Calculated properties

We ran DFT-r2SCAN on MgCd₅S₆ (space group Cm, no. 8) and found that its theoretical smallest direct gap is 1.882 eV.